Simulation summary

At the LAK on r²SCAN geometries level, a Zn atom (bonded to 5 O; to 4 O without the defect; 2.76 Å from the defect) at interstitial H (charge -1; as a hydroxyl; nearest metals Zn at 2.0 Å, Zn at 2.3 Å, Zn at 2.5 Å, Zn at 2.5 Å and Zn at 2.8 Å) in In-Zn-O in the amorphous phase (In:Zn at. ratio 1:5) (remark: such values missed their lab check; a learned potential made the glass; it may ionize in a larger cell; metals trap two of the electrons, and in HSE06 such forms are almost never as stable as charge +1) shows a ⁶⁷Zn quadrupolar coupling constant C_Q of 17.3 MHz.

At the r2SCAN level, a Zn atom (bonded to 4 O at 1.89 to 2.06 Å) in amorphous phase of In-Ga-Zn-O with 2:1:2 cation stoichiometry (non-defective cell, melt-quench realization 5) (remark: such values missed their lab check; a learned potential made the glass) shows a ⁶⁷Zn quadrupolar coupling constant C_Q of -24.4 MHz and an asymmetry η_Q of the quadrupole coupling tensor of 0.47.

According to LAK on r²SCAN geometries, a Zn atom (bonded to 4 O; 2.78 Å from the defect) at interstitial H (charge -1; as a hydroxyl; nearest metals Ga at 2.3 Å, Zn at 2.3 Å, Zn at 2.6 Å, Zn at 2.7 Å and Zn at 2.8 Å) in amorphous phase of In-Ga-Zn-O with 1:3:6 cation stoichiometry (remark: such values missed their lab check; a learned potential made the glass; metals trap two of the electrons, and in HSE06 such forms are almost never as stable as charge +1) has a ⁶⁷Zn quadrupolar coupling constant C_Q of 26.0 MHz.

At the HSE06 on r²SCAN geometries level, a Zn atom (bonded to 4 O; 3.70 Å from the defect) at an O vacancy with one H 2.8 Å away (charge -1; as H on metal; the missing O was bonded to 3 Ga; the metals nearest to the vacant site are Ga at 1.5 Å, Ga at 1.6 Å, Ga at 2.5 Å, Zn at 3.3 Å and Zn at 3.7 Å) in Ga-Zn-O in the amorphous phase (Ga:Zn at. ratio 1:2) (remark: such values missed their lab check; a learned potential made the glass; metals trap two of the electrons, and in HSE06 such forms are almost never as stable as charge +1) shows a ⁶⁷Zn quadrupolar coupling constant C_Q of 12.6 MHz.

At the r2SCAN level, a Zn atom (bonded to 4 O; 2.99 Å from the defect) at an O vacancy (charge +2; the missing O was bonded to 1 Ga and 2 Zn; nearest metals Zn at 2.0 Å, Zn at 2.7 Å, Ga at 2.7 Å, Zn at 2.8 Å and Zn at 3.0 Å) in Ga-Zn-O in the amorphous phase (Ga:Zn at. ratio 1:5) (remark: such values missed their lab check; a learned potential made the glass; includes a lasting rearrangement of the glass; the sign means little, as η is near 1) shows a ⁶⁷Zn quadrupolar coupling constant C_Q of -11.0 MHz and an asymmetry η_Q of the quadrupole coupling tensor of 0.91.

At the r2SCAN level, a Zn atom (bonded to 4 O at 1.86 to 2.22 Å) in amorphous In-Zn oxide (In:Zn = 1:1) (defect-free, quenched sample 6) (remark: such values missed their lab check; a learned potential made the glass) shows a ⁶⁷Zn quadrupolar coupling constant C_Q of 34.7 MHz and an asymmetry η_Q of the quadrupole coupling tensor of 0.29.

According to HSE06 on r²SCAN geometries, a Zn atom (bonded to 5 O and 1 H; to 5 O without the defect; 1.77 Å from the defect) at interstitial H (charge -1; as H on metal; nearest metals Zn at 1.7 Å, Zn at 1.8 Å, Zn at 2.4 Å, Zn at 3.0 Å and Zn at 3.3 Å) in In-Zn-O in the amorphous phase (In:Zn at. ratio 1:3) (remark: such values missed their lab check; a learned potential made the glass; it may ionize in a larger cell; usually not the lowest form at this charge) has a ⁶⁷Zn quadrupolar coupling constant C_Q of 10.7 MHz.

According to HSE06 on r²SCAN geometries, a Zn atom (bonded to 4 O at 1.96 to 2.00 Å) (the lower in coupling of 2 such) in amorphous phase of In-Ga-Zn-O with 1:4:1 cation stoichiometry (non-defective cell, melt-quench realization 3) (remark: such values missed their lab check; a learned potential made the glass) has a ⁶⁷Zn quadrupolar coupling constant C_Q of 18.1 MHz.

According to HSE06 on r²SCAN geometries, a Zn atom (bonded to 4 O; 3.21 Å from the defect) at interstitial H (charge -1; as H on metal; nearest metals Zn at 1.7 Å, Zn at 1.8 Å, Zn at 2.9 Å, Zn at 2.9 Å and In at 3.1 Å) in amorphous phase of In-Ga-Zn-O with 5:1:6 cation stoichiometry (remark: such values missed their lab check; a learned potential made the glass; usually not the lowest form at this charge) has a ⁶⁷Zn quadrupolar coupling constant C_Q of 23.8 MHz.

At the HSE06 on r²SCAN geometries level, a Zn atom (bonded to 4 O; to 5 O without the defect; 2.42 Å from the defect) at an O vacancy holding two H (charge +2; as one H on metal and a hydroxyl; the missing O was bonded to 1 In, 1 Ga and 2 Zn; nearest metals Ga at 1.9 Å, Zn at 2.0 Å, In at 2.6 Å, Ga at 3.3 Å and Zn at 3.5 Å) in amorphous phase of In-Ga-Zn-O with 1:1:4 cation stoichiometry (remark: such values missed their lab check; a learned potential made the glass; the structure isn't a minimum in HSE06) shows a ⁶⁷Zn quadrupolar coupling constant C_Q of -17.8 MHz.

According to r2SCAN, a Zn atom (neighbours O at 1.90, 1.94 and 2.05 Å; H at 1.68 Å; nearest metal Zn at 2.74 Å; 1.68 Å from the defect) at an O vacancy holding two H (charge +2; as one H on metal and a hydroxyl; the missing O was bonded to 1 In, 1 Ga and 2 Zn; nearest metals Zn at 2.0 Å, Zn at 2.0 Å, In at 2.2 Å, Ga at 2.4 Å and Zn at 3.4 Å) in amorphous In-Ga-Zn oxide (In:Ga:Zn = 1:1:2) (remark: such values missed their lab check; a learned potential made the glass) has a ⁶⁷Zn quadrupolar coupling constant C_Q of 19.7 MHz and an asymmetry η_Q of the quadrupole coupling tensor of 0.50.

At the LAK on r²SCAN geometries level, a Zn atom (bonded to 4 O; 2.90 Å from the defect) at an O vacancy (charge 0; the missing O was bonded to 1 In and 2 Ga; nearest metals Ga at 1.5 Å, Ga at 1.6 Å, In at 2.3 Å, Zn at 2.9 Å and Zn at 2.9 Å) in amorphous In-Ga-Zn oxide (In:Ga:Zn = 1:2:1) (remark: such values missed their lab check; a learned potential made the glass) shows a ⁶⁷Zn quadrupolar coupling constant C_Q of 14.5 MHz.

According to r2SCAN, a Zn atom (bonded to 4 O; 2.89 Å from the defect) at interstitial H (charge +1; as a hydroxyl; nearest metals Zn at 2.5 Å, In at 2.6 Å, Zn at 2.7 Å, Ga at 2.9 Å and Zn at 2.9 Å) in amorphous In-Ga-Zn oxide (In:Ga:Zn = 2:1:1) (remark: such values missed their lab check; a learned potential made the glass; includes a lasting rearrangement of the glass) has a ⁶⁷Zn quadrupolar coupling constant C_Q of 23.7 MHz and an asymmetry η_Q of the quadrupole coupling tensor of 0.39.

At the HSE06 on r²SCAN geometries level, a Zn atom (bonded to 4 O; 3.49 Å from the defect) at interstitial H (charge -1; as a hydroxyl; nearest metals Ga at 2.5 Å, In at 2.7 Å, Ga at 2.9 Å, In at 2.9 Å and Ga at 3.1 Å) in amorphous phase of In-Ga-Zn-O with 2:3:1 cation stoichiometry (remark: such values missed their lab check; a learned potential made the glass; metals trap two of the electrons, and in HSE06 such forms are almost never as stable as charge +1) shows a ⁶⁷Zn quadrupolar coupling constant C_Q of 22.8 MHz.

At the r2SCAN level, a Zn atom (bonded to 4 O; 2.57 Å from the defect) at interstitial H (charge -1; as a hydroxyl; nearest metals Zn at 2.6 Å, Zn at 2.7 Å, In at 3.0 Å, Ga at 3.5 Å and In at 3.8 Å) in low-density amorphous structure of InGaZnO4 at 4.75 grams per cubic centimetre (remark: such values missed their lab check; a learned potential made the glass; the structure isn't a minimum in HSE06; metals trap two of the electrons, and in HSE06 such forms are almost never as stable as charge +1; includes a lasting rearrangement of the glass; the sign means little, as η is near 1) shows a ⁶⁷Zn quadrupolar coupling constant C_Q of 21.2 MHz and an asymmetry η_Q of the quadrupole coupling tensor of 0.94.

According to HSE06 on r²SCAN geometries, a Zn atom (bonded to 4 O at 1.96 to 2.00 Å) in amorphous phase of In-Ga-Zn-O with 3:1:1 cation stoichiometry (non-defective cell, melt-quench realization 8) (remark: such values missed their lab check; a learned potential made the glass) has a ⁶⁷Zn quadrupolar coupling constant C_Q of 13.4 MHz.